Calculated properties

Calculations on RuO₄ on amorphous SiO₂ (4.1 F per nm²) (coverage 0.69 × 10¹⁴ cm⁻², molecular state) with HSE06-D3//r²SCAN+rVV10 (remark: not checked against measurements; one small patch, and a learned potential made the glass; the surface is metastable, as it has a lower form) yield an energy of adsorption, negative when adsorption is favorable of -0.61 eV. Calculations on monoclinic (P21/c) Hf0.5Zr0.5O2 with Al on 12.5% of the cation sites, Ti on 6.25% of the cation sites and compensating vacancies on 3.12% of the O sites (stress-free, one quasi-random Hf13Zr13Al4Ti2O62 cell) with GGA-PBEsol (remark: not checked against measurements; a more distorted form of the stress-free polar phase is lower) yield a total energy relative to the ferroelectric orthorhombic phase (Pca21) of -69.8 meV per formula unit.